## clean C54 TiSi2(001) surface, Se atom (in HSe; bonded to H, and to Si and Ti of the surface) of reacted H2Se (split into HSe (on Si and Ti) and H (on Si and Ti)), coverage 0.64 per nm²
PBEsol ΔSCF on r2SCAN+rVV10 geometries results
remark: not checked against measurements; the thin slab distorts; the surface is metastable, as it has a lower form; other products may be lower
E_B(Se 3d5/2) + Φ(adsorbate-free surface) − E_B(Se 3d5/2 of Se bonded to 2 H in gas-phase H2Se): -3.75 eV